Simulation summary

Calculations on ZnBa3Se4 (R-3c) (under uniaxial strain of -0.8% in the [0001] direction) with TASK yield a calculated smallest direct gap of 3.227 eV. With DFT (r2SCAN), we obtain for AlGa5B2N8 (P3m1) a hole mass (harmonic mean over directions) of 0.660 m_e. Calculations on WYP3 (Cmcm) with DFT (PBEsol) yield a density of states within about 0.2 eV of the Fermi level of 0.291 states/eV per atom. Calculations on HgSn2BeSe4 (P2/m) with PET-OMat-S (machine-learned potential) yield a lowest optical phonon at the zone centre (negative if imaginary) of -272.4 cm⁻¹. Calculations on CrCo2Ge (Fm-3m) (-4.5% biaxial strain in the (110) plane) with DFT (PBEsol) yield a density of states within about 0.2 eV of the Fermi level of 0.617 states/eV per atom, a mean Fermi velocity of 1.858 10⁵ m/s, a spin polarisation near the Fermi level of 79.04 %, a largest spin moment on one atom of 2.040 μB, a magnetocrystalline anisotropy (positive for an easy axis) of 0.008 meV/atom and a magnetocrystalline anisotropy per volume (positive for an easy axis) of 0.118 MJ/m³. Calculations on Sn4CuAu2Co (P3m1) with hybrid DFT (HSE06) yield a density of states within about 0.2 eV of the Fermi level of 0.336 states/eV per atom. With DFT (PBEsol), we obtain for Hf4MoWPb2 (P4/mmm) (+2% biaxial strain in the (100) plane) a volume of 20.3 Å³/atom. With MACE-MPA-0 (machine-learned potential), we obtain for Al2Ni2FeMnTi2 (P-4m2) a lowest optical phonon at the zone centre (negative if imaginary) of 136.5 cm⁻¹. With hybrid DFT (HSE06), we obtain for Ni5Nb3Ti2 (P4/mmm) a volume of 13.7 Å³/atom. Calculations on LiBSe2 (I-42d) with r²SCAN+D3(BJ)-ATM+SOC yield an electron effective mass of 0.40 m_e. With DFT (PBEsol), we obtain for SnV (P213) a formation energy of 0.03 eV/atom. With v2-sregTM, we obtain for In2Fe6N (Fm-3m) a largest spin moment on one atom of 2.041 μB. Calculations on CoCuNdP2 (I-4m2) with PBEsol+SOC yield a density of states within about 0.2 eV of the Fermi level of 1.507 states/eV per atom, a largest spin moment on one atom of 2.909 μB and a largest orbital moment on one atom, in size of 2.290 μB. With OFR2, we obtain for NiAg2GeSe4 (I-4) (magnetic ordering: ferromagnetic) a magnetic moment of 0.18 μB/atom. With GW (G0W0 from r²SCAN), we obtain for In7P3As3Sb (Imm2) (+1.12% shear strain between [100] and [001]) a calculated smallest direct gap of 0.482 eV. With DFT (r2SCAN), we obtain for GaMg2N (R-3m) a density of 3.544 g/cm³, a mean distance to the nearest neighbour of 2.357 Å, a lattice constant a of 3.149 Å, a lattice constant c of 21.66 Å and a mean distance from the Ga site to its 12 nearest neighbours of 3.150 Å.